Within MS1, ordered HfTe0.5Se1.5 (Cm) (remark: doubtful: it includes the strain energy of another functional's geometry) is found to have an enthalpy of mixing ΔH_mix from the P-3m1 end members HfSe2 and HfTe2 of 4.408 meV atom⁻¹. Within DFT-PBEsol, ordered HfTe1.5Se0.5 (Cm) (remark: doubtful: it includes the strain energy of another functional's geometry) is found to have an enthalpy of mixing ΔH_mix from the P-3m1 end members HfSe2 and HfTe2 of 4.416 meV atom⁻¹.